{"compound": "Cl-covered Si(111)", "system": "reaction H2(g) + Cl* → H* + HCl(g) (exchange with a surface group; the two bonds swap partners) at a surface Si atom, cell cross-section 1.15 nm² parallel to the surface", "method": "transition-state theory on rev-vdW-DF2//r2SCAN+rVV10", "remark": "not checked against measurements; a higher saddle may lie on the way", "log₁₀ of the rate of crossing the barrier from the gas, per free site, in s⁻¹, at p = 1 Torr and T = 400 °C": -12.3, "log₁₀ of the rate of crossing the barrier from the gas, per free site, in s⁻¹, at p = 1 Torr and T = 600 °C": -8.5, "log₁₀ of the rate of crossing the barrier from the gas, per free site, in s⁻¹, at p = 1 Torr and T = 800 °C": -6.2, "log₁₀ of the rate of crossing the barrier from the gas, per free site, in s⁻¹, at p = 1 Torr and T = 1000 °C": -4.5}
{"compound": "amorphous SiO2 surface with 4.1 OH nm⁻²", "system": "etch step (*O)3SiF + HF(g) → (*O)2SiF2 + *OH (HF breaking the Si-O back bond), Si site, starting bonds (Å): F 1.59, O 1.60, O 1.63, O 1.63, cell 1.45 nm²", "method": "transition-state theory on ωB97M-V//r2SCAN+rVV10 with a CCSD(T) cluster correction", "remark": "r2SCAN+rVV10 missed its lab check on barriers; one patch of a glass that a learned potential made; one site of one small amorphous model; the reference surface relaxed to a lower form; the surface is metastable, as it has a lower form", "log10 of the rate per vacant site in s⁻¹ for barrier crossing from the gas phase, 1 Torr and 25 °C": -11.0, "log10 of the rate per vacant site in s⁻¹ for barrier crossing from the gas phase, 1 Torr and 250 °C": -5.2, "log10 of the rate per vacant site in s⁻¹ for barrier crossing from the gas phase, 1 Torr and 600 °C": -2.0, "log10(k/s⁻¹) from the adsorbed state at 25 °C": -8.8, "log10(k/s⁻¹) from the adsorbed state at 250 °C": 0.2, "log10(k/s⁻¹) from the adsorbed state at 600 °C": 5.0}